First-principles data

Co₂PdAl₃ [P3̄m1] / LDA (VWN) (remark: doubtful: it includes the strain energy of another functional's geometry) / energy of mixing from PdAl and CoAl in the Pm-3m structure: 78.75 meV/atom